formula & space group & case & theory & result \\
\hline
α′-FeCo (110) surface & - & 9.9 Å thick & GGA-PBEsol & mean nearest-neighbour (NN) spacing 2.396 Å; slab thickness between the outermost nuclei 8.008 Å; minimum distance between any two atoms 2.337 Å \\
PtCu2Al6 & P-3m1 & - & GGA-PBEsol & electronic density of states near the Fermi level (within about 0.4 eV) 0.303 states/eV per atom \\